Computed values

With LDA, we obtain for Te₄Sb₃AsI₄ (Cm, No. 8) a hole mass (harmonic mean over directions) of 0.573 m_e.

Calculations on BaZnIn (C2/m, No. 12) with r2SCAN yield a density of states within about 0.4 eV of the Fermi level of 0.638 states/eV per atom.